First-principles data

* Al0.75In0.25N/Ga0.9375Al0.0625N interface, (10−10) orientation, at the in-plane lattice constant of In0.125Ga0.875N: HSE06+SOC calculated band gap of Ga0.9375Al0.0625N 3.07 eV